Calculated properties

At the RPBE level, substitutional S on the Al sublattice at the Al₃Sc(111)/N-terminated wurtzite AlN(0001̄) coincidence interface (one impurity atom per 1.16 nm², near-coincidence match of 4:13 surface cells, in-plane rotation 13.9°, misfit accommodated by straining AlN 3.2% and 3.2%) (remark: not checked against measurements; an idealized interface, with no sites tried inside the AlN; the solute relaxes over 1 Å off that site) shows a ΔE_seg for the lowest-energy segregation site, bulk Al₃Sc substitutional reference (negative = attractive) of -1.70 eV.